DFT results

BaTiAs2 (Cmcm); GGA-PBEsol; ΔEf: -0.95 eV atom⁻¹
half-Heusler TiNiGe (F-43m); SevenNet-l3i5 (machine-learned potential); ΔEf: -0.71 eV atom⁻¹
RbKSc2S4 (P-6m2); PET-MAD-S 1.6+D3(BJ) (machine-learned potential); ΔEf: -2.14 eV atom⁻¹
In3GaTeSe2S (P1); PET-OMAD-S (machine-learned potential) (remark: doubtful: it includes the strain energy of another functional's geometry); ΔEf: -0.44 eV atom⁻¹
Ga3FeMn2 (P4/mmm, No. 123); r²SCAN; ΔEf: -0.17 eV atom⁻¹
CoFeSi (P6_3/mmc, No. 194); RPA@PBEsol (remark: doubtful: it includes the strain energy of another functional's geometry); ΔEf: -0.25 eV atom⁻¹
Ag4Cu5 (I4/m, No. 87); GGA-PBEsol; ΔEf: 0.13 eV atom⁻¹
BiInRb2I6 (R3, No. 146); HSE; ΔEf: -1.05 eV atom⁻¹
Mo2TiSi3C6 (P3m1, No. 156); rSCAN (remark: doubtful: it includes the strain energy of another functional's geometry); ΔEf: -0.03 eV atom⁻¹
Zn2IrSc3 (I4/mmm, No. 139), I4/mmm ordering, 67% unlike pairs; PET-OMat-S (machine-learned potential); ΔEf: -0.63 eV atom⁻¹
CdInBr3 (Pnma); r²SCAN+rVV10 (remark: doubtful: it includes the strain energy of another functional's geometry); ΔEf: -1.10 eV atom⁻¹
Sn2HgMgO6 (R3, No. 146); r²SCAN; ΔEf: -1.78 eV atom⁻¹
MgNi2Al (P4/mmm); HSE; ΔEf: -0.47 eV atom⁻¹
Co2Fe3Mn (Pm, No. 6); GGA-PBEsol; ΔEf: 0.07 eV atom⁻¹
TaCs2SBr5 (I4mm, No. 107); DFT-LDA (remark: doubtful: it includes the strain energy of another functional's geometry); ΔEf: -1.60 eV atom⁻¹
Al2Pt2LaLi (P-3m1, No. 164); r²SCAN; ΔEf: -1.05 eV atom⁻¹